DFT results

When trigonal cesium iron molybdenum oxide CsFeMo₂O₈ (P3̄m1) is calculated with PBEsol+DMFT at 600 K, the proportion of states on the magnetic ions at that gap's poorer edge is 4 %.
We ran PBEsol+DMFT at 600 K on tetragonal MnSr₂SbO₆ (I4/m) (double counting: following, kelvin: 600) and found that its proportion of states on the magnetic ions at that gap's poorer edge is 62 %.
We ran PBEsol+DMFT at 600 K on tetragonal actinium nickel technetium oxide Ac₂NiTcO₆ (P4/mmm) (double counting: following, kelvin: 600) and found that its proportion of states on the magnetic ions at that gap's poorer edge is 53 %.
When tetragonal Ti₂Pr₂O₃Se₂ (I4/mmm) (double counting: following, kelvin: 600) is calculated with PBEsol+DMFT at 600 K (remark: 4f levels left out), the proportion of states on the magnetic ions at that gap's poorer edge is 0.0 %.
We ran PBEsol+DMFT at 600 K on Sr2FeTaO6 (P21/c) and found that its proportion of states on the magnetic ions at that gap's poorer edge is 8 %.
When monoclinic lithium manganese ruthenium bromide LiMnRuBr₆ (P2/m) (double counting: following, kelvin: 600) is calculated with PBEsol+DMFT at 600 K, the proportion of states on the magnetic ions at that gap's poorer edge is 76 %.
When double perovskite Ba2MnMoO6 (Fm-3m) is calculated with PBEsol+DMFT at 600 K, the proportion of states on the magnetic ions at that gap's poorer edge is 2 %.
We ran PBEsol+DMFT at 600 K on CdI2-type vanadium diiodide (P3̄m1) and found that its proportion of states on the magnetic ions at that gap's poorer edge is 82 %.
We ran PBEsol+DMFT at 600 K on orthorhombic potassium lithium nickel oxide KLiNi₂O₄ (Cmcm) and found that its proportion of states on the magnetic ions at that gap's poorer edge is 0.0 %.
When beta-MnO2 (P42/mnm) (double counting: following, kelvin: 600) is calculated with PBEsol+DMFT at 600 K, the proportion of states on the magnetic ions at that gap's poorer edge is 55 %.
When trigonal manganese titanium bromide Mn₂TiBr₆ (P3̄1m) (double counting: following, kelvin: 600) is calculated with PBEsol+DMFT at 600 K, the proportion of states on the magnetic ions at that gap's poorer edge is 85 %.
We ran PBEsol+DMFT at 600 K on monoclinic lithium chromium oxide Li₂CrO₃ (C2/c) (double counting: following, kelvin: 600) and found that its proportion of states on the magnetic ions at that gap's poorer edge is 66 %.